{"compound": "Ge2H4O2SSe", "space_group": "Pc", "method": "optB88-vdW", "average electron effective mass [mₑ]": 0.71}
{"compound": "Na3AlF6", "space_group": "I4/mmm", "method": "vdW-DF-cx", "remark": "doubtful", "orientationally averaged effective hole mass (harmonic average) [mₑ]": 5.601}
{"compound": "orthorhombic Au2 Ta1", "space_group": "No. 71", "method": "BEEF-vdW", "electronic density of states near the Fermi level (within about 0.2 eV) [states/eV per atom]": 0.448, "average Fermi velocity [10⁵ m/s]": 4.426}
{"compound": "Ga3Al3N4P2", "space_group": "P3m1", "system": "-3% uniaxial strain along [11-20]", "method": "BEEF-vdW", "electronic density of states near the Fermi level (within about 0.4 eV) [states/eV per atom]": 0.064}
{"compound": "Pb3RuFe2O9", "space_group": "P4/mmm", "method": "GGA-PBEsol", "mass per unit volume [g/cm^3]": 9.371, "mean nearest-neighbor separation [Å]": 2.067, "cell length a [Å]": 3.822, "c lattice constant [Å]": 11.87, "mean bond length between the Pb site and its 12 nearest neighbours [Å]": 2.738}
{"compound": "Hf5FeAg4", "space_group": "P4/mmm", "method": "rev-vdW-DF2", "calculated E_gap [eV]": 0.0}
{"compound": "rhombohedral Co4 In2 Ni1 Ru1", "space_group": "No. 166", "method": "PET-OMat-S (machine-learned potential)", "incompressibility [GPa]": 164}
{"compound": "cubic Cd1 F6 Mg1 Rb2", "space_group": "No. 225", "system": "+2% biaxial strain in the (001) plane", "method": "HSE06", "volume per atom [Å^3/atom]": 16}
{"compound": "MnFe4Pt3Pd4", "space_group": "Pmmm", "method": "WC", "remark": "not the ground state", "electronic density of states near the Fermi level (within about 0.4 eV) [states/eV per atom]": 0.924, "spin polarization near the Fermi level [%]": -48.92, "maximum local spin moment [μ_B]": 3.700}
{"compound": "tetragonal In2 Nb3 Ta3", "space_group": "No. 107", "method": "r²SCAN", "electronic density of states near the Fermi level (within about 0.2 eV) [states/eV per atom]": 0.548, "Hill shear modulus [GPa]": 70.70, "Young's modulus (Voigt–Reuss–Hill average) [GPa]": 184.7, "C11 [GPa]": 286.8, "C12 [GPa]": 97.28, "C13 [GPa]": 117.8}
{"compound": "orthorhombic In1 Ni4", "space_group": "No. 74", "method": "HSE03", "magnetization M [μ_B/atom]": 0.5}
{"compound": "trigonal In2 Se6 Sn3", "space_group": "No. 162", "method": "MACE-MPA-0 (machine-learned potential)", "minimum optical phonon frequency ω_min at the Γ point (imaginary modes negative) [cm^-1]": 25.46}
{"compound": "orthorhombic Au2 Y1 Zn5", "space_group": "No. 71", "system": "+1.5% biaxial strain in the (001) plane, other dimensions held", "method": "PET-OMAD-S (machine-learned potential)", "strain-induced change in total energy [meV atom⁻¹]": 4.483, "mean in-plane stress (negative in compression) [GPa]": 2.681}
{"compound": "rhombohedral Cd2 Mg1 Te4 Zn1", "space_group": "No. 160", "system": "R3m order with 30% unlike pairs", "method": "GAM", "remark": "doubtful: it includes the strain energy of another functional's geometry", "ΔHf [eV/atom]": -0.4}
{"compound": "trigonal Mo3 Nb4 Ni2", "space_group": "No. 164", "system": "-1.5% uniaxial strain along [1-100]", "method": "r²SCAN", "volume per atom [Å^3/atom]": 16}
{"compound": "tetragonal Al5 Co1 Mn4", "space_group": "No. 123", "method": "r²SCAN", "electronic density of states near the Fermi level (within about 0.2 eV) [states/eV per atom]": 0.457, "spin polarization near the Fermi level [%]": -35.25, "maximum local spin moment [μ_B]": 2.834}
{"compound": "monoclinic Hf4 In5 Pt2", "space_group": "No. 10", "method": "r²SCAN", "volume per atom [Å^3/atom]": 21}
{"compound": "Ce2Ir3PdSi4", "space_group": "P-4m2", "system": "at 7.5 GPa", "method": "r²SCAN", "remark": "doubtful", "volume per atom [Å^3/atom]": 17}
{"compound": "orthorhombic Pt3 V2", "space_group": "No. 71", "method": "r²SCAN", "volume per atom [Å^3/atom]": 14}
{"compound": "anti-K2NiF4-type Ca4As2O", "system": "-0.75% biaxial strain in the (100) plane", "method": "vdW-DF-cx", "average electron effective mass [mₑ]": 0.26}
{"compound": "hexagonal lithium peroxide", "space_group": "No. 194", "system": "+0.75% uniaxial strain along [1-100]", "method": "GGA-PBEsol", "energy at which optical absorption first reaches 10 per micrometre [eV]": 4.145, "optical reflectivity at a wavelength of 589 nm [%]": 10.92, "real refractive index (589 nm)": 1.986, "extinction coefficient at 589 nm": 0.029, "real refractive index (193 nm)": 1.831, "extinction coefficient at 193 nm": 0.016}
{"compound": "KAg3ZrSe2S2", "space_group": "Cmm2", "system": "+2% biaxial strain in the (001) plane", "method": "HSE06", "cell length a [Å]": 8.864, "lattice constant b [Å]": 9.582, "c lattice constant [Å]": 6.283, "mass per unit volume [g/cm^3]": 4.207, "mean nearest-neighbor separation [Å]": 2.590, "smallest first-neighbour distance of selenium [Å]": 2.542}
{"compound": "tetragonal Ca1 Co1 P2 Rh1", "space_group": "No. 119", "method": "r2SCAN-L", "electronic density of states near the Fermi level (within about 0.2 eV) [states/eV per atom]": 0.494, "spin polarization near the Fermi level [%]": 28.77, "maximum local spin moment [μ_B]": 0.866}
{"compound": "trigonal Bi2 O6 U1", "space_group": "No. 164", "system": "+1.5% biaxial strain in the (0001) plane", "method": "HSE06", "calculated E_gap [eV]": 2.7}
{"compound": "NF", "space_group": "P-1", "method": "LDA", "calculated minimum direct energy gap [eV]": 3.047}
{"compound": "orthorhombic Co1 Ir1 Nb2", "space_group": "No. 31", "method": "r²SCAN", "electronic density of states near the Fermi level (within about 0.2 eV) [states/eV per atom]": 0.545}
{"compound": "tetragonal Br5 K3 Na2", "space_group": "No. 139", "method": "HSE06", "calculated minimum direct energy gap [eV]": 5.294}
{"compound": "rhombohedral Ba1 Ir1 Mg1 Sr1", "space_group": "No. 160", "system": "+2.4% biaxial strain in the (0001) plane, other dimensions held", "method": "r²SCAN", "mean nearest-neighbor separation [Å]": 3.022, "smallest first-neighbour distance of barium [Å]": 3.406, "d_max from Ba to its first coordination shell [Å]": 3.427}
{"compound": "NbW2S5Te", "space_group": "Cm", "system": "-0.5% biaxial strain in the (010) plane", "method": "r2SCAN+D3(BJ)", "cell length a [Å]": 12.66, "lattice constant b [Å]": 3.301, "c lattice constant [Å]": 9.919, "mass per unit volume [g/cm^3]": 7.067, "mean nearest-neighbor separation [Å]": 2.442, "smallest first-neighbour distance of tungsten [Å]": 2.383}
{"compound": "monoclinic Ge2 Ni3 Si2 Zr1", "space_group": "No. 6", "method": "r²SCAN", "cell length a [Å]": 5.062, "lattice constant b [Å]": 3.779, "c lattice constant [Å]": 6.116, "mass per unit volume [g/cm^3]": 6.801, "mean nearest-neighbor separation [Å]": 2.359, "angle β between the conventional lattice vectors a and c [deg]": 102.1}
{"compound": "cubic Al1 Nb1 O6 Pb2", "space_group": "No. 225", "system": "+1.2% uniaxial strain along [110]", "method": "optB88-vdW", "average electron effective mass [mₑ]": 0.59}
{"compound": "Sr3MnFeO7", "space_group": "Cmcm", "method": "r²SCAN", "remark": "not the ground state", "mass per unit volume [g/cm^3]": 5.484, "mean nearest-neighbor separation [Å]": 2.058, "cell length a [Å]": 5.441, "lattice constant b [Å]": 19.87, "c lattice constant [Å]": 5.441}